Computed values

ReVS4 (P-6m2); LDA; density of states within about 0.2 eV of the Fermi level: 0.871 states/eV per atom
palladium tantalum niobium selenide PdTaNbSe6 (#8), (001) plane strained biaxially by +0.75%; r2SCAN+rVV10; lattice constant a: 12.71 Å; lattice constant b: 3.407 Å; lattice constant c: 10.48 Å; density: 6.995 g/cm³; mean distance to the nearest neighbour: 2.529 Å; shortest distance from Ta to its first shell of neighbours: 2.606 Å